{"formula": "Lu2PBi", "sg": "#129", "xc": "HSE06", "E_f [eV/atom]": -1.0}
{"formula": "NiAgPt", "sg": "#74", "case": "at 4.5 gigapascals", "xc": "HSE06", "calculated bandgap [eV]": 0.0}
{"formula": "AgNiI4", "sg": "#5", "case": "[010]–[100] shear strain: +1.5%", "xc": "PBEsol+DMFT", "long-time d-shell moment in the paramagnet (maximum over sites) [μB]": 0.461, "largest equal-time local magnetic moment of any d shell [μB]": 1.053, "mass enhancement factor": 1.409}
{"formula": "Sc3CuO", "sg": "#63", "case": "at 1.5 gigapascals", "xc": "r²SCAN", "longest Cu bond length in the first coordination shell [angstrom]": 2.986, "volumetric change [%]": -1.367}
{"formula": "Zr6In2N", "sg": "#123", "case": "fixed Ti6In2N cell", "xc": "r²SCAN", "mean NN distance [angstrom]": 2.478, "mean distance between the Zr site and its first-shell neighbors [angstrom]": 2.763}
{"formula": "SbB2NAs2", "sg": "#44", "case": "at 3 gigapascals", "xc": "vdW-DF-C09", "density of states within about 0.2 eV of the Fermi energy [states/eV per atom]": 0.234}
{"formula": "SnGeSi7C3", "sg": "#8", "xc": "r²SCAN", "a-axis lattice constant [angstrom]": 13.49, "b-axis lattice constant [angstrom]": 3.440, "unit-cell edge length c [angstrom]": 8.400, "crystallographic density D_x [g/cm³]": 3.734, "mean NN distance [angstrom]": 2.052, "lattice angle β of the conventional cell [°]": 104.7}
{"formula": "Cd2PbSe2Te", "sg": "P3m1", "case": "on the lattice of Cd2HgSe2Te", "xc": "HSEsol", "calculated lowest direct bandgap [eV]": 1.539, "median optical transition energy E_med [eV]": 4.532}
{"formula": "Zr3Ru", "sg": "#223", "xc": "LDA", "density of states within about 0.2 eV of the Fermi energy [states/eV per atom]": 1.438}
{"formula": "HoMg2", "sg": "#227", "xc": "PBEsol", "magnetization M [μ_B/atom]": 1.2}
{"formula": "PdGe", "sg": "F-43m", "xc": "optB88-vdW", "E_f [eV/atom]": 0.0}
{"formula": "Na9PTe3", "sg": "#221", "xc": "r²SCAN", "lowest zone-centre optic mode frequency (negative when imaginary) [1/cm]": 47.29}
{"formula": "C14H6Br2O2", "sg": "P-1", "xc": "HSE06+D3(BJ)", "remark": "doubtful", "conduction-band effective mass [m₀]": 2.87}
{"formula": "Hf4BC3", "sg": "#221", "xc": "PET-MAD-S 1.6 (machine-learned potential)", "lowest zone-centre optic mode frequency (negative when imaginary) [1/cm]": 137.1}
{"formula": "ScCo2Ga2", "sg": "#139", "xc": "PET-OMat-S (machine-learned potential)", "B_0 [GPa]": 118}
{"formula": "AcInOSe2", "sg": "#129", "xc": "PBEsol", "lowest zone-centre optic mode frequency (negative when imaginary) [1/cm]": -58.91}